r2SCAN run on Au2Cd3 (space group P-3m1, No. 164) finished: rms group velocity of electrons at the Fermi energy = 11.68 10⁵ m/s, ħω_p,a = 7.47 eV, ωp,b = 7.47 eV, plasma energy along the c direction = 7.17 eV
r2SCAN run on Ba2Ta15O32 (space group R-3) finished: rms group velocity of electrons at the Fermi energy = 0.79 10⁵ m/s, ħω_p,a = 0.59 eV, ωp,b = 0.59 eV, plasma energy along the c direction = 0.58 eV
r2SCAN run on Ti2AlGe3 (space group Amm2, No. 38) finished: rms group velocity of electrons at the Fermi energy = 4.40 10⁵ m/s
r2SCAN run on Y4PdCd (space group F-43m) finished: rms group velocity of electrons at the Fermi energy = 1.50 10⁵ m/s, ħω_p,a = 1.44 eV, ωp,b = 1.44 eV, plasma energy along the c direction = 1.44 eV
r2SCAN run on Hf2CP (space group P63/mmc) finished: rms group velocity of electrons at the Fermi energy = 5.70 10⁵ m/s
r2SCAN run on Sc2SiAs (space group Cmcm) finished: rms group velocity of electrons at the Fermi energy = 4.56 10⁵ m/s, ħω_p,a = 2.46 eV, ωp,b = 2.31 eV, plasma energy along the c direction = 3.63 eV
r2SCAN run on Ti2B3 (space group Cmcm, No. 63) finished: rms group velocity of electrons at the Fermi energy = 4.59 10⁵ m/s, ħω_p,a = 3.57 eV, ωp,b = 3.65 eV, plasma energy along the c direction = 4.62 eV
r2SCAN run on Zr2Se3 (space group C2/m, No. 12) finished: rms group velocity of electrons at the Fermi energy = 4.90 10⁵ m/s
r2SCAN run on ScAg2Al (space group Fm-3m, No. 225) finished: rms group velocity of electrons at the Fermi energy = 6.65 10⁵ m/s, ħω_p,a = 4.90 eV, ωp,b = 4.90 eV, plasma energy along the c direction = 4.90 eV
r2SCAN run on TaVSi4 (space group P2, No. 3) finished: rms group velocity of electrons at the Fermi energy = 3.22 10⁵ m/s, ħω_p,a = 2.45 eV, ωp,b = 3.56 eV, plasma energy along the c direction = 2.42 eV
r2SCAN run on Ba4O3 (space group Pm-3m, No. 221) finished: rms group velocity of electrons at the Fermi energy = 4.97 10⁵ m/s, ħω_p,a = 2.84 eV, ωp,b = 2.84 eV, plasma energy along the c direction = 2.84 eV
r2SCAN run on Ni6GaAs (space group P4/mmm, No. 123) finished: rms group velocity of electrons at the Fermi energy = 1.87 10⁵ m/s, ħω_p,a = 2.22 eV, ωp,b = 2.22 eV, plasma energy along the c direction = 1.96 eV
r2SCAN run on Tc2Si (space group Pnma, No. 62) finished: rms group velocity of electrons at the Fermi energy = 2.47 10⁵ m/s, ħω_p,a = 2.87 eV, ωp,b = 4.24 eV, plasma energy along the c direction = 2.46 eV
r2SCAN run on Co2NiGe2 (space group Pmma, No. 51) finished: rms group velocity of electrons at the Fermi energy = 4.21 10⁵ m/s, ħω_p,a = 2.50 eV, ωp,b = 6.14 eV, plasma energy along the c direction = 2.67 eV
r2SCAN run on ZrTi2N (space group Cmmm, No. 65) finished: rms group velocity of electrons at the Fermi energy = 4.49 10⁵ m/s, ħω_p,a = 2.71 eV, ωp,b = 3.66 eV, plasma energy along the c direction = 4.14 eV
r2SCAN run on Sr3Ir (space group Pnma) finished: rms group velocity of electrons at the Fermi energy = 3.49 10⁵ m/s, ħω_p,a = 1.97 eV, ωp,b = 1.84 eV, plasma energy along the c direction = 2.55 eV
r2SCAN run on Ti2Ni3Si (space group P63/mmc) finished: rms group velocity of electrons at the Fermi energy = 2.38 10⁵ m/s, ħω_p,a = 2.73 eV, ωp,b = 2.73 eV, plasma energy along the c direction = 4.11 eV
r2SCAN run on Zr5GeSb3 (space group P63/mcm, No. 193) finished: rms group velocity of electrons at the Fermi energy = 3.58 10⁵ m/s, ħω_p,a = 2.44 eV, ωp,b = 2.44 eV, plasma energy along the c direction = 3.27 eV
r2SCAN run on Ba5GeBr4 (space group I4/m) finished: rms group velocity of electrons at the Fermi energy = 5.33 10⁵ m/s, ħω_p,a = 2.73 eV, ωp,b = 2.73 eV, plasma energy along the c direction = 3.26 eV
r2SCAN run on ZrTi2C (space group Cmmm) finished: rms group velocity of electrons at the Fermi energy = 3.46 10⁵ m/s, ħω_p,a = 3.08 eV, ωp,b = 4.40 eV, plasma energy along the c direction = 4.08 eV
r2SCAN run on ScRh2Sn2 (space group Pmmn, No. 59) finished: rms group velocity of electrons at the Fermi energy = 5.95 10⁵ m/s, ħω_p,a = 4.05 eV, ωp,b = 4.50 eV, plasma energy along the c direction = 2.59 eV
r2SCAN run on Sc3SiS2 (space group Immm) finished: rms group velocity of electrons at the Fermi energy = 6.63 10⁵ m/s, ħω_p,a = 3.89 eV, ωp,b = 4.49 eV, plasma energy along the c direction = 4.03 eV
r2SCAN run on Sr2Rh3Zn (space group R-3m, No. 166) finished: rms group velocity of electrons at the Fermi energy = 3.81 10⁵ m/s, ħω_p,a = 3.53 eV, ωp,b = 3.53 eV, plasma energy along the c direction = 1.90 eV
r2SCAN run on Y4ZrSi3 (space group P-31m, No. 162) finished: rms group velocity of electrons at the Fermi energy = 2.80 10⁵ m/s, ħω_p,a = 2.21 eV, ωp,b = 2.21 eV, plasma energy along the c direction = 1.82 eV
r2SCAN run on ScTi3N4 (space group Cmmm) finished: rms group velocity of electrons at the Fermi energy = 5.93 10⁵ m/s, ħω_p,a = 5.92 eV, ωp,b = 6.03 eV, plasma energy along the c direction = 5.95 eV
r2SCAN run on ScNi (space group Pm-3m, No. 221) finished: rms group velocity of electrons at the Fermi energy = 6.26 10⁵ m/s, ħω_p,a = 6.58 eV, ωp,b = 6.58 eV, plasma energy along the c direction = 6.58 eV
r2SCAN run on tungsten hemiboride (space group I4/mcm, No. 140) finished: rms group velocity of electrons at the Fermi energy = 5.73 10⁵ m/s, ħω_p,a = 5.87 eV, ωp,b = 5.87 eV, plasma energy along the c direction = 6.36 eV
r2SCAN run on rock salt hafnium(III) nitride (space group Fm-3m, No. 225) finished: rms group velocity of electrons at the Fermi energy = 11.34 10⁵ m/s, ħω_p,a = 9.34 eV, ωp,b = 9.34 eV, plasma energy along the c direction = 9.34 eV
r2SCAN run on fluorite-type nickel disilicide finished: rms group velocity of electrons at the Fermi energy = 7.34 10⁵ m/s, ħω_p,a = 5.46 eV, ωp,b = 5.46 eV, plasma energy along the c direction = 5.46 eV
r2SCAN run on Ni4GeSi3 (space group P21/m, No. 11) finished: rms group velocity of electrons at the Fermi energy = 7.06 10⁵ m/s, ħω_p,a = 5.59 eV, ωp,b = 5.38 eV, plasma energy along the c direction = 4.65 eV
r2SCAN run on V3Re2Ge (space group P63/mmc, No. 194) finished: rms group velocity of electrons at the Fermi energy = 2.65 10⁵ m/s, ħω_p,a = 3.02 eV, ωp,b = 3.02 eV, plasma energy along the c direction = 2.36 eV
r2SCAN run on ZrS (space group P4/nmm) finished: rms group velocity of electrons at the Fermi energy = 6.12 10⁵ m/s, ħω_p,a = 6.95 eV, ωp,b = 6.95 eV, plasma energy along the c direction = 2.68 eV